Computed values

## HfZrO4 (Pc), sulfur substituting for oxygen, O site, CN = 2 Hf + 1 Zr, ⟨d⟩ = 2.11 Å, M = 1 μB (q = +3) and 0 μB (q = +2), metastable geometry for q = +2
HSE06 results
remark: one charge is never the lowest (negative U)
(3+/2+) triple donor level above the valence band: 0.86 eV
(3+/2+) triple donor level below the conduction band: 4.76 eV

## In-Ga-Zn oxide (amorphous, 10:1:1 metal atomic ratio), O atom (bonded to 3 In at 2.07 to 2.15 Å), undefected host, quenched structure no. 6
HSE06 on r2SCAN geometries results
remark: such values missed their lab check; a learned potential made the glass
¹⁷O NMR quadrupolar coupling parameter C_Q: 3.18 MHz

## a-InGaZnO4 (6.9 OH/nm²), band of the O-H stretch of hydrogen-bonded OH bonded to Ga and In (one mode per cell) at the reacting site after the step O-H* + HfCl4 → O-HfCl3* + HCl, slab model with a cell area of 1.2 nm²
r2SCAN+rVV10 results
remark: such values missed their lab check in r2SCAN+rVV10; one small patch, and a learned potential made the glass; the product may have lower forms; rough for a hydrogen-bonded group
anharmonic frequency (Morse estimate): 2967 1/cm

## a-InGaO (In:Ga = 2:1), O atom (bonded to 3 In; to 4 In without the defect; 2.70 Å from the defect) at an O vacancy holding one H (charge -1; as H on metal; the missing O was bonded to 4 In; nearest metals In at 2.0 Å, In at 2.2 Å, In at 2.4 Å, In at 2.6 Å and Ga at 3.4 Å)
HSE06 on r2SCAN geometries results
remark: such values missed their lab check; a learned potential made the glass; it may ionize in a larger cell; metals trap two of the electrons, and in HSE06 such forms are almost never as stable as charge +1; includes a lasting rearrangement of the glass
¹⁷O NMR quadrupolar coupling parameter C_Q: 4.37 MHz